First-principles data

crystal; symmetry; case; functional; remark; isotropic HFCC for lanthanum-139 [MHz]; anisotropic ¹³⁹La hyperfine coupling constant b (A∥ = a + 2b) [MHz]
hexagonal La₂O₃; P3̄m1, trigonal; La-site Ni, charge 0, spin 3/2, about C3v symmetry, nucleus: La with 7 O at 2.36 to 2.77 Å, 3.93 Å from the atom with the most spin, mean of 6 alike; HSE06; "hardly checked against measurements for such a metal; the isotropic part lacks core polarization"; 6.01; 1.33